Simulation summary

a (112̄0)-oriented NaAg₂TlSe₂ surface (space group P3̄m1) (t_film = 6.7 Å) was studied in DFT-HSE06, where its surface energy equals 0.38 J/m².

Within SevenNet-l3i5 (machine-learned potential), a (110)-oriented B2 ScZn surface (t_film = 11.7 Å) is found to have a surface energy of 0.85 J/m².

a (110)-oriented TlCuHfS₃ surface (space group Cmcm) (t_film = 3.5 Å) was studied in DFT-HSE06, where its surface energy equals 0.77 J/m².

The (11-20) surface of SrNi2Ge (space group R-3m) (8.2 Å film) was studied in DFT-PBEsol, where its surface energy equals 1.30 J/m².

Within DFT-r2SCAN, a (100)-oriented vanadium dioxide surface (space group P1̄) (t_film = 13.8 Å) is found to have a surface energy of 1.09 J/m².

a (001)-oriented YMoN₃ surface (space group C2/c) (t_film = 8.6 Å) was studied in DFT-PBEsol, where its surface energy equals 1.52 J/m².

a (100)-oriented SrZnOTe surface (space group Cmc2₁) (t_film = 4.2 Å) was studied in r²SCAN+rVV10 (remark: doubtful: it includes the strain energy of another functional's geometry), where its surface energy equals 0.63 J/m².

a (100)-oriented LaPdBi₂ surface (space group P4/nmm) (t_film = 9.3 Å) was studied in DFT-r2SCAN, where its surface energy equals 0.70 J/m².